Computed values

theta-Al2Cu (space group I4/mcm, no. 140), Ni_{Al}, 6.25% Ni by HISS => DOS near EF (about ±0.4 eV) 0.258 states/eV per atom